Calculated properties

gas-phase dissociative ionization e⁻ + PhCF3 → C7H5F2 (SMILES F[C](F)c1ccccc1) + F⁺ + 2 e⁻, parent molecule: trifluoromethylbenzene | B2GP-PLYP-D3(BJ)//ωB97X-D3(BJ) (remark: this method's mean absolute error is over its lab check's limit; spin-contaminated) | thermodynamic threshold (T = 0 K) 22.52 eV